DFT results

crystal; symmetry; case; functional; remark; result
copper aluminum ditelluride (CuAlTe₂); Pm; at 0.5 GPa; DFT (LDA); -; volume 24.0 Å³/atom
KNaMg₂P₂; P4mm; -; WC; -; computed band gap 1.45 eV
Sn2GeSiO8; C2/m; -; r²SCAN+rVV10; -; mean electron mass 0.26 m_e
HfSn₂S₃Se₃; R3; -; r²SCAN+D3(BJ); -; mean electron mass 0.50 m_e
anticotunnite lithium oxide; -; +1.6% uniaxial strain along [100], other dimensions held; LC-ωPBE; -; computed smallest direct gap 13.13 eV
Cd₄SbAsI₂; I-4; -; r²SCAN+SOC; -; volume 36.0 Å³/atom
Al5P2As3; I-4m2; at 3 GPa; DFT (r2SCAN); -; static permittivity 9.7
CsKTl₂Pb₂; P4mm; -; hybrid DFT (HSE06); -; bulk modulus 13 GPa
TiZrC; P3m1; -; DFT-PBEsol; -; "resistivity times mean free path, ρλ (in the basal plane) 13.46 10⁻¹⁶ Ω m²; resistivity times mean free path, ρλ (along c) 31.26 10⁻¹⁶ Ω m²"
In₇P₂As₃Sb₂; R3m; -; PET-OMAD-S+D3(BJ) (machine-learned potential); without LO-TO splitting; top optical phonon 320 cm-1
FrLi₃S₂; P-3m1; -; PET-MAD-S 1.6 (machine-learned potential); -; bulk modulus 7 GPa
LuY3Ag2; P4/mmm; -; rev-vdW-DF2; doubtful: it includes the strain energy of another functional's geometry; energy of formation -0.22 eV/atom